DFT results

- hydrogen-covered (0001) face of 4H-SiC with bilayer-high surface steps, reaction H* → H(g) (desorption of a radical) at a surface C atom at a step's edge, cell cross-section 2.62 nm² parallel to the surface: HSE06-D3(BJ)//r2SCAN+rVV10 (remark: not checked against measurements) desorption energy 4.49 eV
- otherwise clean GaAs(001)-β2(2×4), reaction CH3* → CH3(g) (desorption of a radical) at a surface As atom, a neighbouring As bears nothing, the dimer is a top one, 2.55 nm² cell: HSE06-D3(BJ)//r2SCAN+rVV10 (remark: not checked against measurements) desorption energy 1.55 eV
- 2×2-reconstructed GaN(0001) with N adatoms and H termination outside the reaction site, reaction CH3* → CH3(g) (desorption of a radical) at a surface N adatom, Ga-H at a neighbouring site, 1.05 nm² periodic surface cell: rev-vdW-DF2//r2SCAN+rVV10 (remark: not checked against measurements) desorption energy 4.01 eV